DFT results

Q: What does DFT-r2SCAN give for ScNiGe (Pnma)?
A: The electron occupation of the 4p subshell per germanium atom is 3.4 and the barycentre of the filled part of the Ge 4p band referenced to the Fermi energy is -3.23 eV.

Q: What does r²SCAN+rVV10 give for the potassium copper gallium chloride KCuGa2Cl8 (P-3)?
A: The average Bader volume of K is 23.1 Å3, the average Bader volume of Cu is 12.0 Å3, the average Bader volume of Ga is 11.0 Å3 and the average Bader volume of Cl is 29.4 Å3.

Q: What does DFT-HSE06 give for the lanthanum magnesium platinum oxide La2MgPtO6 (P21/c)?
A: The calculated Eg is 3.9 eV.

Task: estimate the DFT-HSE06 result for TaV2O6 (P1).
Answer: calculated Eg (direct) 2.53 eV and calculated band gap in the presence of spin-orbit coupling 2.48 eV

Q: What does DFT-r2SCAN give for LaCH (C2/m)?
A: The fraction of daylight transmitted by a 10-nm-thick film is 65 %, the hyperbolic window width is 0.00 eV and the average imaginary part of the interband relative permittivity (800–2500 nm) is 18.

Task: estimate the DFT-r2SCAN result for the lanthanum yttrium rhodium oxide La2YRhO6 (P21/c).
Answer: energy separation between the two highest valence bands 0.00 eV

Q: What does DFT-r2SCAN give for PtCu5Zn6 intermetallic (Immm)?
A: The Re(ε) at 633 nm is -16 and the absorptive part ε2 of the complex permittivity for 633 nm light is 3.8.

Q: What does DFT-r2SCAN give for VCoRhPt intermetallic (Pmmm)?
A: The mean atomic volume is 13 Å^3/atom.

Q: What does r²SCAN+rVV10 give for Sn4Sb3Se (Cmmm)?
A: The average Bader charge of Sn is 0.51 e, the average Bader charge of Sb is -0.40 e and the average Bader charge of Se is -0.82 e.

Task: estimate the DFT-r2SCAN result for CaYSc2Se4 (P2/m).
Answer: CIELAB lightness 55, CIELAB a* (+ red, − green) 23, b* coordinate in CIELAB colour space 39 and CIELAB chroma C* 46

Q: What does DFT-r2SCAN give for the hafnium niobium carbide Hf4NbC5 (R-3m)?
A: The ρλ figure of merit along the worst transport axis is 23.2 ×10⁻¹⁶ Ω m².

Q: What does r²SCAN+U+rVV10 shifted to the HSE06 gap give for NaSn2VBr8 (P2/m)?
A: The n (λ = 589 nm, E at 5° to a) is 2.30, the refractive index for 589 nm light polarised parallel to the b-axis is 2.28 and the refractive index (589 nm, nearly ⊥ ab plane) is 2.47.

Task: estimate the DFT-r2SCAN result for the copper germanide Cu8Ge (I4/mmm).
Answer: germanium electric field gradient (Vzz) -0.64 ×10²¹ V/m², asymmetry parameter η of the Ge EFG tensor 0.00, size of the Ge NMR quadrupolar coupling CQ 3.02 MHz and highest zero-field quadrupole resonance frequency of the Ge nuclei 0.503 MHz

Q: What does DFT-r2SCAN give for Sc2Ru5SiB2 (P4/mbm)?
A: The elastic tensor component C11 is 384 GPa, the elastic tensor component C12 is 188 GPa, the elastic tensor component C13 is 150 GPa, the elastic tensor component C33 is 421 GPa, the elastic tensor component C44 is 110 GPa and the elastic tensor component C66 is 119 GPa.

Task: estimate the DFT-r2SCAN result for Pr5B2C5 (P4/ncc).
Answer: PDOS(EF) of praseodymium 5d orbitals per eV per atom of Pr 0.57, PDOS(EF) of boron 2p orbitals per eV per atom of B 0.091 and PDOS(EF) of carbon 2p orbitals per eV per atom of C 0.14

Task: estimate the DFT-r2SCAN result for the barium yttrium vanadium oxide Ba2YV3O11 (P21/c).
Answer: me* (DOS) 9.1 m_e, NC (300 K) 6.8e+20 per cm³, CB1–CB2 separation 0.00 eV, valence-band hole effective mass 8.5 m_e, mdh* 9.6 m_e and hole effective density of states (Nv) at room temperature 7.4e+20 per cm³

Q: What does DFT-r2SCAN give for the yttrium nickel aluminum silicide Y2NiAl6Si4 (R-3m)?
A: The ρλ figure of merit along the worst transport axis is 73.5 ×10⁻¹⁶ Ω m².

Q: What does DFT-r2SCAN give for Nb4Mo3Re intermetallic (Pmmm)?
A: The DOS at the Fermi level (SOC included) is 0.53 per eV per atom.

Q: What does r²SCAN+U shifted to the HSE06 gap give for CaNiSnO(PO4)2 (Pnma)?
A: The threshold energy for direct absorption of 1 per micrometer is 5.13 eV, the calculated absorption threshold measured from the band-gap energy is 0.61 eV, the threshold energy for direct absorption of 10 per micrometer is 6.26 eV, the optical absorption coefficient for vertical transitions at a wavelength of 589 nm is 0.00 per μm and the ideal solar cell efficiency for a 0.5 μm thick absorber with direct absorption only is 0.0 %.

Task: estimate the DFT-r2SCAN result for Ca3Tl intermetallic (Fm-3m).
Answer: compression modulus 24 GPa

Task: estimate the DFT-r2SCAN result for trigonal silver fulminate (AgCNO).
Answer: average Bader volume of Ag 21.5 Å3, average Bader volume of C 12.4 Å3, average Bader volume of O 14.8 Å3 and average Bader volume of N 14.6 Å3

Task: estimate the r²SCAN shifted to the HSE06 gap result for TbPS (Pnma).
Answer: a-axis refractive index at 589 nm 3.71, refractive index for 589 nm light polarised parallel to the b-axis 3.86 and refractive index nc at 589 nm 3.19

Task: estimate the r²SCAN+U result for the chromium vanadium fluoride CrVF6 (R-3).
Answer: ∂Eg/∂p -10.3 meV/GPa, calculated change in band gap per unit volumetric strain 0.36 eV, calculated volume deformation potential of the minimum direct band gap 0.24 eV, volume dependence of the magnetic moment, ∂ln m/∂ln V 0.00 and bulk modulus of elasticity 34.6 GPa

Q: What does DFT-r2SCAN give for the lanthanum iron silicide LaFe2Si (R-3m)?
A: The electron occupation of the 5d subshell per lanthanum atom is 2.2, the barycentre of the filled part of the La 5d band referenced to the Fermi energy is -2.00 eV, the electron occupation of the 4f subshell per lanthanum atom is 0.2, the barycentre of the filled part of the La 4f band referenced to the Fermi energy is -1.44 eV, the electron occupation of the 3d subshell per iron atom is 6.9 and the barycentre of the filled part of the Fe 3d band referenced to the Fermi energy is -2.13 eV.